At the HSE06 level, an O vacancy with 2 Al occupying the place of 2 neighboring Hf in the interfacial region of amorphous HfO2 on amorphous InGaZnO4 (a-HfO2 side of interface 1, d = 0.0 Å) (remark: one site in one model; includes a wider rearrangement of the stack; a lower structure may be missing; a hybrid's energy for a metal is a doubtful reference; not checked against measurements) shows a passivation reaction energy (negative if exothermic) exchanging atoms with fcc Al and hcp Hf (Fermi level at mid-gap of amorphous InGaZnO4) of 7.11 eV.